First-principles data

According to MS-B86bl, orthorhombic NiMoZrSi3 (Amm2) has a volume of 14.9 Å³ per atom. According to HSE06, AgCd2AlTe4 (I-42m) (+3% biaxial strain in the (001) plane, other dimensions held) (remark: without LO-TO splitting) has a highest Γ-point phonon frequency of 284 cm^-1. According to r2SCAN+rVV10, rhombohedral GaSb3Se4Te2 (R3m) has a lattice parameter a of 4.041 Å, a lattice parameter c of 58.20 Å, a ρ of 6.090 g/cm3, an average nearest-neighbor distance of 2.805 Å, a shortest bond length from Se to its first coordination sphere of 2.600 Å and a maximum distance from Se to its first-shell neighbors of 2.795 Å. At the r2SCAN level, hexagonal Ru6GeSi2 (P-6) shows a volume of 13.7 Å³ per atom. According to PET-OMAD-S (machine-learned potential), Ti3C2 (R3m) has a volume of 11.8 Å³ per atom. According to PET-OMat-S (machine-learned potential), orthorhombic AlGaB2N4 (Amm2) (-0.75% equibiaxial strain in (001)) (remark: without LO-TO splitting) has a highest Γ-point phonon frequency of 928 cm^-1. At the PBEsol level, rhombohedral AlV3Ta2 (R-3m) shows a volume of 14.8 Å³ per atom. At the CAM-B3LYP+SOC level, monoclinic InK2Br5 (C2) shows a calculated bandgap of 6.65 eV.